{"formula": "Cu4 Ni1 Pt3 Sc4 Sn4", "sg": "No. 215", "case": "ε_biax = +3% in the (001) plane", "xc": "r2SCAN meta-GGA", "calculated bandgap energy [eV]": 0.00}
{"formula": "Au3 Cr1", "sg": "No. 194", "case": "parallel spin configuration", "xc": "WC", "calculated bandgap energy [eV]": 0.00}
{"formula": "ordered MoSSe0.5Te0.5", "case": "two-dimensional crystal", "xc": "HSE12s", "calculated bandgap energy [eV]": 1.75}
{"formula": "BaSrCo4C4", "sg": "I422", "case": "on the lattice of SrCaCo4C4", "xc": "HSE06 hybrid DFT", "calculated bandgap energy [eV]": 0.00}